Simulation summary

Task: estimate the r2SCAN+rVV10 with HSE06 band edges result for the tetragonal AgYTe2(100)/monoclinic ZnWO4(010) heterojunction.
Answer: valence band offset Ev(film) − Ev(substrate) 3.55 eV and conduction band offset Ec(film) − Ec(substrate) 0.64 eV

Q: What does a dielectric-dependent hybrid with spin–orbit coupling give for the Ca0.5Pb0.5TiO3–KNbO3 heterointerface grown on SrTiO3(001) (remark: this method failed a lab check: barrier for electrons)?
A: The conduction band offset Ec(second layer) − Ec(first layer) is -0.621 eV.

Q: What does r2SCAN+rVV10 give for Fm-3m GeTe(100) on Fm-3m NaBr(100)?
A: The work of separation is 0.37 J m-2, the shortest distance across the interface is 3.26 Å and the interfacial dipole is 0.39 eV.

Task: estimate the r2SCAN+rVV10 with HSE06 band edges result for the hexagonal MgTe(10-10)/anti-Ruddlesden-Popper Ca4P2O(001) heterojunction.
Answer: valence band offset Ev(film) − Ev(substrate) -0.75 eV and conduction band offset Ec(film) − Ec(substrate) 0.32 eV

Task: estimate the r2SCAN+rVV10 with HSE06 band edges result for the tetragonal CdGeAs2(110)/tetragonal CdSnP2(110) heterojunction (remark: not checked against measurements).
Answer: valence band offset Ev(film) − Ev(substrate) 0.41 eV and conduction band offset Ec(film) − Ec(substrate) -0.33 eV

Q: What does r2SCAN+rVV10 give for the monoclinic Cu2SiS3(010)/antiperovskite Na3OCl(110) interface?
A: The work of separation is 0.33 J m-2, the shortest distance across the interface is 2.73 Å and the interfacial dipole is 1.61 eV.

Task: estimate the r2SCAN+rVV10 result for the cubic Rb2Te(110)/cubic Y3Al5O12(110) interface.
Answer: shortest distance across the interface 2.61 Å

Q: What does r2SCAN+rVV10 give for Ni(111) on a rhombohedral trifluoride-type AlF3(11−20) substrate?
A: The interface spacing is 2.40 Å.